{"compound": "SrPbZrTiO6", "space_group": "Pm", "method": "PBE", "cell volume per atom [Å³ per atom]": 13.9}
{"compound": "Mo", "space_group": "Im-3m", "method": "PBE", "B0 [GPa]": 261, "experiment": "bulk modulus 272.5 GPa (300 K)"}
{"compound": "Hf₃ZrO₈", "space_group": "I-42m, #121", "method": "PBEsol", "CBM effective mass [m_0]": 0.81}
{"compound": "ZrTi₃Nb₂N₆", "space_group": "P4/mmm, #123", "method": "PET-OMat-S (machine-learned potential)", "second-order elastic constant C44 [GPa]": 91.54, "Poisson's ratio (Voigt–Reuss–Hill average)": 0.290, "longitudinal sound speed in the polycrystalline material [km/s]": 8.106, "transverse acoustic velocity vT in polycrystalline form [km/s]": 4.407, "elastic Debye temperature θD [K]": 666.6}
{"compound": "Mg₃H₄O₅", "space_group": "P-3m1, #164", "system": "+2% uniaxial strain along [1-100], other dimensions held", "method": "r²SCAN+rVV10", "CBM effective mass [m_0]": 0.45}
{"compound": "TiMnN", "space_group": "I-4m2, #119", "method": "PBEsol", "magnetic moment [μB per atom]": 0.87}
{"compound": "SnGeF₈", "space_group": "C2/m, #12", "system": "-1% uniaxial strain along [010]", "method": "LDA", "cell volume per atom [Å³ per atom]": 11.4}
{"compound": "Nb₂MoVO₈", "space_group": "Pm, #6", "method": "PBE", "near-Fermi-level density of states (DOS, window half-width ≈ 0.4 eV) [states/eV per atom]": 0.510, "spin polarization P close to the Fermi level [%]": 21.58, "highest spin moment of any atom [μ_B]": 1.403}
{"compound": "FeZnPBr", "space_group": "Pm, #6", "system": "-0.8% biaxial strain in the (100) plane", "method": "PBE", "cell volume per atom [Å³ per atom]": 18.6}
{"compound": "BiInSe₃", "system": "2D form, +1.6% biaxial strain in its plane", "method": "r2SCAN", "remark": "without LO-TO splitting", "highest-frequency Γ mode without LO–TO splitting [cm^-1]": 190}
{"compound": "BaPO₃", "space_group": "P2₁/c, #14", "method": "r2SCAN", "calculated E_gap [eV]": 5.76}
{"compound": "ZrSiTe", "space_group": "P4/nmm, #129", "method": "LDA", "near-Fermi-level density of states (DOS, window half-width ≈ 0.2 eV) [states/eV per atom]": 0.251}
{"compound": "SrVP₂", "space_group": "Cmce, #64", "method": "PET-OMat-S (machine-learned potential)", "remark": "without LO-TO splitting", "highest-frequency Γ mode without LO–TO splitting [cm^-1]": 430}
{"compound": "AlI3", "system": "sheet, +2% biaxial strain in its plane", "method": "WC", "calculated Eg^dir [eV]": 2.554}
{"compound": "ZrHf7Si8", "space_group": "Cmmm", "method": "PET-OMat-S (machine-learned potential)", "ΔEf [eV/atom]": -0.47}
{"compound": "ferroelectric LiNbO3", "space_group": "R3c", "system": "-1.5% biaxial strain in the (11-20) plane", "method": "PET-OMat-S (machine-learned potential)", "strain-induced change in total energy [meV/atom]": 3.654, "mean in-plane stress σ∥ (positive = tensile) [GPa]": -3.560}